Within r2SCAN+rVV10, the Rh_{Sc} defect in rock-salt scandium monoselenide (1/16 substitution) is found to have a DOS within ~0.4 eV of E_F of 0.568 states/eV per atom.

monoclinic Hf2ZrSnSe8 (P2/m, #10) was studied in HLE17, where its DOS within ~0.4 eV of E_F equals 0.208 states/eV per atom.

The neutral V_{Hf} defect (site 1 of 2) in monoclinic ScIn2Hf4N7 (C2/m, #12) (simulation box of 28 atoms) was studied in HSE06 hybrid DFT, where its DOS within ~0.4 eV of E_F equals 0.136 states/eV per atom.

The neutral Zr_{Ti} defect (site 5 of 5) in monoclinic Zr2Ti6Si7Ge (Cm, #8) (simulation box of 32 atoms) was studied in r2SCAN+SOC, where its DOS within ~0.4 eV of E_F equals 0.356 states/eV per atom.